{"formula": "lanthanum-substituted HfO2 in the ferroelectric o-phase (Pca21) with a cation doping level of 6.25%, a compensating vacancy concentration of 1.56% of O sites and sequential dopant filling of adjacent (001) cation layers", "case": "unstrained Hf30La2O63 supercell", "xc": "r2SCAN", "remark": "not checked against measurements", "lattice parameter a [Å]": 5.270, "cell parameter b [Å]": 5.065, "cell length c [Å]": 5.093}
{"formula": "ZB AlN containing 50% gallium (cation basis)", "case": "cell and ions relaxed to zero stress, single Al24Ga24N48 SQS cell", "xc": "r2SCAN", "lattice parameter a [Å]": 4.434}
{"formula": "A15 triniobium aluminide", "sg": "Pm-3n, No. 223", "xc": "r2SCAN", "remark": "the lattice has imaginary phonons at 295 K in one or more functionals", "lattice parameter a [Å]": 5.184, "lab value": "a = 5.187 Å (A15, pressed powder fired in helium)"}
{"formula": "ZrO2 (polar orthorhombic Pca2₁) doped with Ba on 3.12% of the cation sublattice and charge-balanced by vacancies on 1.56% of O sites", "case": "(001) film, in-plane biaxial strain -3%, a single quasi-random Zr31BaO63 configuration", "xc": "r2SCAN", "remark": "not checked against measurements", "lattice parameter a [Å]": 5.149, "cell parameter b [Å]": 4.922, "cell length c [Å]": 5.229}
{"formula": "layered hexagonal (held flat) AlN with B on 25% of the cation sites", "case": "stress-free, one quasi-random Al36B12N48 cell", "xc": "PBEsol", "remark": "not checked against measurements", "lattice parameter a [Å]": 3.070, "cell length c [Å]": 4.551}
{"formula": "NaCu4Sb2", "sg": "R-3m, No. 166", "xc": "r2SCAN", "a (hexagonal axes) [Å]": 4.239, "hexagonal lattice constant c [Å]": 25.424}
{"formula": "L12 Mg3In", "sg": "Pm-3m, No. 221", "xc": "PBEsol", "lattice parameter a [Å]": 4.4529}
{"formula": "zinc blende GaN with Hf on 6.25% of the cation sites and compensating vacancies on 2.08% of the cation sites", "case": "stress-free, one quasi-random Ga44Hf3N48 cell", "xc": "PBEsol", "remark": "not checked against measurements", "lattice parameter a [Å]": 4.527}
{"formula": "ZB Ga0.75Sc0.25N containing 2.08% lutetium (cation basis)", "case": "cell and ions relaxed to zero stress, single Ga35Sc12LuN48 SQS cell", "xc": "PBEsol", "remark": "not checked against measurements", "lattice parameter a [Å]": 4.598}
{"formula": "12-formula-unit anatase TiO2 cell containing 2 Gd_Ti and 1 oxygen vacancy (V_O)", "case": "lowest-energy configuration found, zero stress, space group P1, axes of the ideal anatase cell with a ≤ b", "xc": "LDA", "remark": "not checked against measurements; the anatase cell is partly reconstructed", "lattice parameter a [Å]": 3.576, "unit-cell edge length b [Å]": 3.588, "unit-cell dimension c [Å]": 10.658, "V_cell/Z [Å3]": 33.22, "largest deviation of α, β or γ from 90° [degrees]": 12.9}
{"formula": "GaN in the flat-layer P6_3/mmc-type hexagonal structure (planarity imposed), 16.7% of cation sites occupied by La", "case": "Ga40La8N48 SQS supercell, one configuration, coherent with wurtzite (0001) at -3% biaxial strain", "xc": "LDA", "remark": "not checked against measurements", "lattice parameter a [Å]": 3.187, "cell length c [Å]": 6.156}
{"formula": "wurtzite AlN with Mg on 25% of the cation sites and Ta on 12.5% of the cation sites", "case": "stress-free, one quasi-random Al30Mg12Ta6N48 cell", "xc": "r2SCAN", "remark": "not checked against measurements", "lattice parameter a [Å]": 3.221, "cell length c [Å]": 5.064}